Calculated properties

| formula | symmetry | theory | remark | Sr2RuFeO6–Pb2RuFeO6 mixing energy (Fm-3m endmembers as reference) [meV per atom] |
|---|---|---|---|---|
| SrPbRuFeO6 | F-43m | PBE | doubtful: the cell and its end members may not have kept one structure | 0.235 |